- AuCd2AlSe4 (I-42m): r²SCAN (remark: without LO-TO splitting) highest optical phonon frequency at Γ 343 cm-1